Computed values

Q: What does r2SCAN give for TbReB4 [Pbam]?
A: The elastic tensor component C$_{11}$ is 520 GPa, the elastic tensor component C$_{12}$ is 101 GPa, the elastic tensor component C$_{13}$ is 109 GPa, the elastic tensor component C$_{22}$ is 521 GPa, the elastic tensor component C$_{23}$ is 114 GPa and the elastic tensor component C$_{33}$ is 478 GPa.

Task: estimate the r2SCAN result for TaNb$_{2}$Ru [P4/mmm].
Answer: reflectivity (450 nm) 65 %, reflectivity (550 nm) 71 %, reflectivity (633 nm) 70 % and reflectivity (650 nm) 69 %

Q: What does r2SCAN give for La$_{2}$RuGa$_{2}$ [C2/m]?
A: The enthalpy of formation is -0.6 eV/atom.

Task: estimate the r2SCAN+rVV10 result for monoclinic TlGaSe2 [C2/c].
Answer: d$_{NN}$(Ga–Se) 2.39 angstrom and d$_{NN}$(Tl–Se) 3.28 angstrom